Calculated properties

Calculations on a 4-atom Al cluster on β-Si3N4(10-10) with 4.5 NH2 and 4.5 NH per nm² (lowest form found, unreacted with the surface) with DFT-PBEsol (remark: the same calculation in r2SCAN+rVV10 missed its lab check; may include a change of the surface itself) yield an island binding energy per atom with respect to well-separated adatoms (> 0 if bound) of 1.20 eV, a formation energy per atom with respect to bulk metal of 1.33 eV, a mean adsorption energy per atom relative to free atoms (positive = exothermic) of 2.48 eV and an E_2 + E_2 − E_N (adsorbed clusters, N the total number of atoms) of 2.71 eV.